With WC, we obtain for Hg6TeSSe4 (space group Cm, #8) (remark: doubtful: it includes the strain energy of another functional's geometry) an energy of formation of -0.2 eV/atom.
Calculations on Hf2Cu2Ga (space group P4/mbm, #127) with AM05 (remark: doubtful: it includes the strain energy of another functional's geometry) yield an energy of formation of -0.3 eV/atom.
Calculations on barium aluminum sulfide (space group Cccm, #66) with DFT-r2SCAN yield an energy of formation of -1.7 eV/atom.
With DFT-PBEsol, we obtain for Ag2HgGeS3Se (space group Cm) an energy of formation of -0.2 eV/atom.
Calculations on a 2D slab of HfTiSe2Te2 (space group Cm, #8) (1 ML) with r²SCAN+D3(BJ) yield an energy of formation of -1.1 eV/atom.
With DFT-r2SCAN, we obtain for Ca2AgGa5 (space group Cmcm, #63) an energy of formation of -0.4 eV/atom.
Calculations on CuAgO2 (space group I4122) with DFT-PBEsol yield an energy of formation of -0.4 eV/atom.
Calculations on RhPt2Al3 (space group P4/mmm) with optB88-vdW (remark: doubtful: it includes the strain energy of another functional's geometry) yield an energy of formation of -1.0 eV/atom.